Simulation summary

RPBE//r2SCAN+rVV10 gives the reaction O-H* + AsCl3 → O-AsCl2* + HCl (first ligand exchange) on hydroxylated monoclinic HfO$_{2}$ ($\bar{1}$11) with terminal and bridging OH densities of 2.3 and 2.3 nm⁻² respectively (1.31 nm² cell) (remark: not checked against measurements; includes a rearrangement of the surface; the reference surface relaxed to a lower form; the surface rearranged as it relaxed) an adsorption energy E$_{ads}$ of the reactant (negative = exothermic) of -0.15 eV.